Simulation summary

Formula	Symmetry	Theory	Average volume per atom [A^3/atom]
TaRh2	No. 11	r2SCAN-L	15
Al2AgCu5	No. 123	PET-OMat-S (machine-learned potential)	13